compound  symmetry  system  functional  remark  result
PdNi4Cu4  I4/mmm  (001) surface, 5.3 Å film  HSEsol  -  near-Fermi-level density of states (DOS, window half-width ≈ 0.2 eV) 0.232 states/eV per atom; spin polarization near the Fermi level -2.04 %; largest atomic spin magnetic moment 0.983 Bohr magnetons
AuSn5P4(001) surface  I4/mmm  13.8 Å film  GGA-PBEsol  -  near-Fermi-level density of states (DOS, window half-width ≈ 0.2 eV) 0.385 states/eV per atom
Sc2ZrO  P63/mmc  (10-10) surface, 10.9 Å film  vdW-DF3-opt1  -  near-Fermi-level density of states (DOS, window half-width ≈ 0.2 eV) 1.028 states/eV per atom
Ta4Mo(100) surface  I4/m  18.2 Å film  r2SCAN+D3(BJ)  -  near-Fermi-level density of states (DOS, window half-width ≈ 0.2 eV) 0.955 states/eV per atom
Y2RhPd(110) surface  Fm-3m  9.7 Å film  mBEEF  -  near-Fermi-level density of states (DOS, window half-width ≈ 0.2 eV) 0.577 states/eV per atom
Ag3Al  C2/c  (001) surface, 7.0 Å film  HSE06 hybrid DFT  doubtful  near-Fermi-level density of states (DOS, window half-width ≈ 0.2 eV) 0.343 states/eV per atom
CoCu2Al8(001) surface  C2/m  9.9 Å film  r2SCAN meta-GGA  -  near-Fermi-level density of states (DOS, window half-width ≈ 0.2 eV) 0.254 states/eV per atom
La3Ni2Si3(010) surface  Cmcm  10.9 Å film  r2SCAN meta-GGA  -  near-Fermi-level density of states (DOS, window half-width ≈ 0.2 eV) 0.588 states/eV per atom
Mn3Ni(100) surface  I4/mmm  7.0 Å film  GGA-PBEsol  doubtful  near-Fermi-level density of states (DOS, window half-width ≈ 0.2 eV) 1.224 states/eV per atom; spin polarization near the Fermi level -27.04 %; largest atomic spin magnetic moment 2.743 Bohr magnetons
PtAu5  Cmmm  (010) surface, 11.9 Å film  r2SCAN+SOC  doubtful: the k-mesh, or the interpolation on it, may be too coarse  near-Fermi-level density of states (DOS, window half-width ≈ 0.2 eV) 0.335 states/eV per atom
Ag2Cu3(10-11) surface  R-3m  4.7 Å film  GGA-PBEsol  -  near-Fermi-level density of states (DOS, window half-width ≈ 0.2 eV) 0.278 states/eV per atom
TiNbMo2  Fm-3m  (110) surface, 8.9 Å film  MS-PBEl  -  near-Fermi-level density of states (DOS, window half-width ≈ 0.2 eV) 1.043 states/eV per atom